First-principles data

| Formula | Symmetry | Theory | 5p orbital population per Ba atom (occupied states) | Centre of gravity of the occupied Ba 5p states with respect to the Fermi energy [eV] | 6s orbital population per Bi atom (occupied states) | Centre of gravity of the occupied Bi 6s states with respect to the Fermi energy [eV] | 6p orbital population per Bi atom (occupied states) | Centre of gravity of the occupied Bi 6p states with respect to the Fermi energy [eV] |
|---|---|---|---|---|---|---|---|---|
| barium bismuthate (BaBiO$_3$) | R-3 | DFT-r2SCAN | 5.9 | -12.25 | 1.5 | -9.29 | 1.2 | -4.79 |